| formula | space group | functional | result |
|---|---|---|---|
| ScPb<sub>2</sub> (11-20) surface | P6<sub>2</sub>22, hexagonal | r2SCAN meta-GGA | surface formation energy 0.64 J m⁻² |
| MgSc<sub>8</sub>SiS<sub>10</sub> | P-1, triclinic | r2SCAN meta-GGA | enthalpy of formation -2.01 eV/atom |
| ordered Ba<sub>1.5</sub>Sr<sub>1.5</sub>ScIrO<sub>6</sub> (05-54) surface | R32, rhombohedral | r2SCAN meta-GGA | surface formation energy 1.32 J m⁻² |
| In3W2Se7 | P-6 | HSE06 hybrid DFT | calculated E<sub>g</sub> 1.66 eV |